Task: estimate the LDA result for oxygen-site nitrogen (1-fold site) in tetragonal perovskite PbVO3 (16.7% N) (remark: doubtful: it relaxed to a cell whose proportions differ from the given one's by over 8%).
Answer: electronic density of states near the Fermi level (within about 0.4 eV) 0.480 states/eV per atom, spin polarization P close to the Fermi level 6.50 %, total spin magnetic moment of the cell 0.109 Bohr magnetons and largest local spin magnetic moment μ_spin 0.067 Bohr magnetons

Task: estimate the r²SCAN+D3(BJ)-ATM+SOC result for a neutral germanium vacancy (site 3 of 5) in orthorhombic Si8CGe7 [Pmm2, #25] (32-atom cell, from the pure elements) (remark: doubtful: it includes the strain energy of another functional's geometry).
Answer: E_form 3.0 eV

Q: What does r²SCAN+rVV10 give for Mo3VS6Se2 [P-6m2]?
A: The largest local spin magnetic moment μ_spin is 1.027 Bohr magnetons.

Q: What does PBEsol give for iron-site zinc in tetragonal MnFeSi2 [P4/mmm, #123] (1 in 8)?
A: The electronic density of states near the Fermi level (within about 0.4 eV) is 0.682 states/eV per atom.

Q: What does HISS give for tetragonal La3ScZn4 [P4/mmm, #123]?
A: The electronic density of states near the Fermi level (within about 0.4 eV) is 0.790 states/eV per atom.

Task: estimate the MS0 result for BiSb3Te6 [P21/m] (remark: doubtful: it includes the strain energy of another functional's geometry).
Answer: formation energy per atom -0.1 eV per atom

Task: estimate the SOGGA result for the (11-20) face of trigonal RbNiInCl6 [P312, #149] (12.7 Å film).
Answer: CBM depth below vacuum 5.5 eV

Task: estimate the MS1 result for indium-site silicon in monoclinic InGaAlSb3 [P2, #3] (1 in 4) (remark: doubtful: it includes the strain energy of another functional's geometry).
Answer: substitution energy 1.4 eV

Task: estimate the r2SCAN result for the (100) face of tetragonal In4AlPAs4 [I-4m2, #119] (8.4 Å film).
Answer: CBM depth below vacuum 3.9 eV

Task: estimate the r2SCAN result for the (010) face of monoclinic Pb6Se5 [C2/m, #12] (6.3 Å film).
Answer: E_surf 0.5 J/m^2

Task: estimate the HSE06 result for monoclinic Cd2HgSeTe2 [C2, #5].
Answer: calculated largest eigenvalue gap in the neighborhood of the Fermi level 0.914 eV and calculated gap between the highest occupied and lowest unoccupied levels 0.914 eV

Q: What does r2SCAN give for the (11-20) face of trigonal La2Ag2SiSn [P3m1, #156] (9.3 Å film)?
A: The calculated VBM–CBM gap is 0.0 eV.